Simulation summary

PBEsol on HSE06 geometries predicts that a Zr dopant on a Hf site next to a F dopant on an O site (Zr<sub>Hf</sub>–F<sub>O</sub>) in ferroelectric orthorhombic HfO<sub>2</sub> (charge 0, spin 1/2, on the O site with 3 Hf at a mean 2.10 Å, about C1 symmetry, nucleus: O with 3 Hf at 2.13 to 2.18 Å and 1 Zr at 2.19 Å, 2.19 Å from the atom with the most spin) (remark: the electron may be partly the host's own) has an isotropic part of the ¹⁷O hyperfine tensor of -0.56 MHz, an electron–nuclear dipolar coupling constant T for ¹⁷O (A∥ = A<sub>iso</sub> + 2T) of -6.01 MHz, a ¹⁷O quadrupole coupling constant of 0.66 MHz and a Voronoi atomic spin population ρ of 0.076 electrons.

HSE predicts that Cl on O's site next to Fe on Ga's site in beta-Ga2O3 (C2/m) (charge +1, spin 5/2, on the O site with 3 Ga at a mean 1.91 Å and the Ga site with 6 O at a mean 2.00 Å, about C1 symmetry, nucleus: O with 3 Ga at 1.88 to 2.04 Å and 1 Fe at 2.13 Å, 2.13 Å from the atom with the most spin) has an isotropic part of the ¹⁷O hyperfine tensor of -9.43 MHz, an electron–nuclear dipolar coupling constant T for ¹⁷O (A∥ = A<sub>iso</sub> + 2T) of -2.49 MHz, a ¹⁷O quadrupole coupling constant of -2.10 MHz, a quadrupolar asymmetry parameter η<sub>Q</sub> of 0.61, a Voronoi atomic spin population ρ of 0.073 electrons and an integrated s spin density inside the atomic PAW sphere of 0.006 electrons.

DD-PBE0 on HSE06 geometries predicts that Tc on Ti's site in rutile TiO2 (P42/mnm) (charge -2, spin 3/2, about Cs symmetry, nucleus: O with 2 Ti at 1.93 to 1.95 Å and 1 Tc at 2.00 Å, 2.0 Å from the atom with the most spin) (remark: this charge is never the stable one) has an isotropic part of the ¹⁷O hyperfine tensor of 0.79 MHz, an electron–nuclear dipolar coupling constant T for ¹⁷O (A∥ = A<sub>iso</sub> + 2T) of 1.34 MHz, a ¹⁷O quadrupole coupling constant of -2.24 MHz and a Voronoi atomic spin population ρ of 0.070 electrons.

DD-PBE0 on HSE06 geometries predicts that Rh on Hf's site in HfZrO4 (Pc) (polar orthorhombic phase, Hf and Zr in alternate (001) planes, charge -2, spin 1/2, about C1 symmetry, nucleus: O with 1 Hf at 2.13 Å, 1 Rh at 2.13 Å and 2 Zr at 2.15 to 2.22 Å, 2.13 Å from the atom with the most spin) has an isotropic part of the ¹⁷O hyperfine tensor of -10.4 MHz, an electron–nuclear dipolar coupling constant T for ¹⁷O (A∥ = A<sub>iso</sub> + 2T) of -1.71 MHz, a ¹⁷O quadrupole coupling constant of -1.89 MHz and a Voronoi atomic spin population ρ of 0.005 electrons.

DD-PBE0 on HSE06 geometries gives a N dopant on an O site next to a F dopant on an O site (N<sub>O</sub>–F<sub>O</sub>) in MgO (charge +1, spin 1/2, about C2 symmetry, nucleus: O with 6 Mg at 2.08 to 2.14 Å, 2.96 Å from the atom with the most spin, mean of 2 alike) an isotropic part of the ¹⁷O hyperfine tensor of -0.83 MHz, an electron–nuclear dipolar coupling constant T for ¹⁷O (A∥ = A<sub>iso</sub> + 2T) of -1.49 MHz, a ¹⁷O quadrupole coupling constant of 0.38 MHz and a Voronoi atomic spin population ρ of 0.006 electrons.

DD-PBE0 on HSE06 geometries gives Cl on O's site next to Nb on Zr's site in monoclinic ZrO2 (P21/c) (charge 0, spin 1, on the O site with 3 Zr at a mean 2.09 Å, about C1 symmetry, nucleus: O with 1 Nb at 2.11 Å and 3 Zr at 2.14 to 2.26 Å, 2.11 Å from the atom with the most spin) an isotropic part of the ¹⁷O hyperfine tensor of -0.03 MHz, an electron–nuclear dipolar coupling constant T for ¹⁷O (A∥ = A<sub>iso</sub> + 2T) of -2.80 MHz, a ¹⁷O quadrupole coupling constant of -0.86 MHz and a Voronoi atomic spin population ρ of 0.081 electrons.

PBEsol on HSE06 geometries predicts that an O vacancy next to a Li dopant on a Zn site (V<sub>O</sub>–Li<sub>Zn</sub>) in ZnO (charge 0, spin 1/2, about Cs symmetry, nucleus: O with 4 Zn at 1.94 to 1.99 Å, 1.94 Å from the atom with the most spin, mean of 2 alike, the lower in isotropic coupling's size of 2 such) (remark: this charge is never the stable one) has an isotropic part of the ¹⁷O hyperfine tensor of -15.1 MHz, an electron–nuclear dipolar coupling constant T for ¹⁷O (A∥ = A<sub>iso</sub> + 2T) of -3.07 MHz, a ¹⁷O quadrupole coupling constant of -0.96 MHz and a Voronoi atomic spin population ρ of 0.022 electrons.

HSE predicts that Ca on Al's site next to Zn on Al's site in alpha-Al2O3 (R-3c) (charge -1, spin 1/2, about C1 symmetry, nucleus: O with 2 Al at 1.84 to 1.90 Å, 1 Zn at 2.04 Å and 1 Ca at 2.12 Å, 2.2 Å from the atom with the most spin) has an isotropic part of the ¹⁷O hyperfine tensor of -70.4 MHz, an electron–nuclear dipolar coupling constant T for ¹⁷O (A∥ = A<sub>iso</sub> + 2T) of -70.3 MHz, a ¹⁷O quadrupole coupling constant of -7.05 MHz, a quadrupolar asymmetry parameter η<sub>Q</sub> of 0.59, a Voronoi atomic spin population ρ of 0.427 electrons and an integrated s spin density inside the atomic PAW sphere of 0.012 electrons.

DD-PBE0 on HSE06 geometries predicts that a Mn dopant on a La site (Mn<sub>La</sub>) in hexagonal La<sub>2</sub>O<sub>3</sub> (#164) (charge +1, spin 3/2, about Cs symmetry, nucleus: O with 1 Mn at 1.76 Å and 3 La at 2.41 to 2.44 Å, 1.76 Å from the atom with the most spin) (remark: this charge is never the stable one) has an isotropic part of the ¹⁷O hyperfine tensor of -1.58 MHz, an electron–nuclear dipolar coupling constant T for ¹⁷O (A∥ = A<sub>iso</sub> + 2T) of 6.93 MHz, a ¹⁷O quadrupole coupling constant of -6.20 MHz and a Voronoi atomic spin population ρ of 0.013 electrons.

HSE predicts that a Mo dopant on an In site next to a Ga dopant on an In site (Mo<sub>In</sub>–Ga<sub>In</sub>) in bixbyite In<sub>2</sub>O<sub>3</sub> (charge +2, spin 1/2, on the In site with 6 O at a mean 2.19 Å and the In site with 6 O at a mean 2.19 Å, about C1 symmetry, nucleus: O with 1 Mo at 1.94 Å and 3 In at 2.25 to 2.36 Å, 1.94 Å from the atom with the most spin) has an isotropic part of the ¹⁷O hyperfine tensor of -2.76 MHz, an electron–nuclear dipolar coupling constant T for ¹⁷O (A∥ = A<sub>iso</sub> + 2T) of -7.55 MHz, a ¹⁷O quadrupole coupling constant of 2.15 MHz, a quadrupolar asymmetry parameter η<sub>Q</sub> of 0.16, a Voronoi atomic spin population ρ of 0.046 electrons and a p contribution to the site's PAW-sphere spin magnetisation of 0.020 electrons.

HSE gives a Bi dopant on an Y site (Bi<sub>Y</sub>) in C-type Y<sub>2</sub>O<sub>3</sub> (charge -1, spin 1/2, on the Y site with 6 O at a mean 2.28 Å, about C3 symmetry, nucleus: O with 4 Y at 2.25 to 2.31 Å, 3.96 Å from the atom with the most spin, mean of 3 alike) (remark: this charge is never the stable one) an isotropic part of the ¹⁷O hyperfine tensor of -8.70 MHz, an electron–nuclear dipolar coupling constant T for ¹⁷O (A∥ = A<sub>iso</sub> + 2T) of -2.00 MHz, a ¹⁷O quadrupole coupling constant of -0.75 MHz, a quadrupolar asymmetry parameter η<sub>Q</sub> of 0.43, a Voronoi atomic spin population ρ of 0.032 electrons and an integrated s spin density inside the atomic PAW sphere of 0.001 electrons.

PBEsol on HSE06 geometries predicts that Ga on Si's site next to S on O's site in alpha-quartz SiO2 (P3221) (charge +2, spin 1/2, about C1 symmetry, nucleus: O with 1 Si at 1.62 Å and 1 Ga at 1.75 Å, 2.78 Å from the atom with the most spin) has an isotropic part of the ¹⁷O hyperfine tensor of -18.3 MHz, an electron–nuclear dipolar coupling constant T for ¹⁷O (A∥ = A<sub>iso</sub> + 2T) of -8.02 MHz, a ¹⁷O quadrupole coupling constant of -5.77 MHz and a Voronoi atomic spin population ρ of 0.055 electrons.